DFT results

Formula & Symmetry & Theory & Gain of a non-collinear order over the lowest collinear one [meV per magnetic atom] & Gain of a non-collinear order with the crystal held [meV per magnetic atom] & Gain of a non-coplanar order over the lowest flat or collinear one [meV per magnetic atom] & Gain of the lowest order found, collinear or not, over the try's own [meV per magnetic atom] & Net moment per magnetic atom with spins free to turn [μB] & Magnetisation with spins free to turn [T] \\
\hline
ZrMnSi & Pnma & r2SCAN meta-GGA & 0.0 & 0.0 & 0.0 & 0.0 & 0.00 & 0.00 \\
GdGa2 & P6/mmm & r2SCAN meta-GGA & 0.0 & 0.0 & 0.0 & 0.0 & 0.00 & 0.00 \\